Ti6C5O [C2/m]
functional: PBEsol+DMFT
largest lasting magnetic moment of any d shell in the paramagnetic regime: 0.044 μ_B
largest equal-time local magnetic moment of any d shell: 1.496 μ_B

LuBiO3 [R3c], (11-20) surface, 5.9 Å film
functional: hybrid DFT (HSE06)
ionization energy: 5.9 eV